1. α-cristobalite SiO2(101) with 4.9 single silanols per nm², reaction O-SiMe(NMe2)2* + H2O → O-SiMe(NMe2)(OH)* + HNMe2 (co-reactant's ligand exchange; following O-H* + SiMe(NMe2)3 → O-SiMe(NMe2)2* + HNMe2; the grafted Si is bonded to one O of the surface), 1.63 nm² cell: HSE06-D3(BJ)//r2SCAN+rVV10 (remark: not checked against measurements; includes a rearrangement after desorption; the by-product is still bonded) desorption energy of the gaseous product -0.38 eV